Computed values

| Crystal | Symmetry | Theory | Result |
|---|---|---|---|
| ordered Mg$_{0.75}$Zn$_{0.25}$Se | P3m1, #156 | DFT (LDA) | bulk modulus 55 GPa |
| Y2MnNiO6 | P-6m2 | DFT-PBEsol | volume 12.0 Å³/atom |